Computed values

formula, space group, theory, volume [Å³/atom]
CdMnAu2, Fm-3m, SevenNet-l3i5 (machine-learned potential), 18.1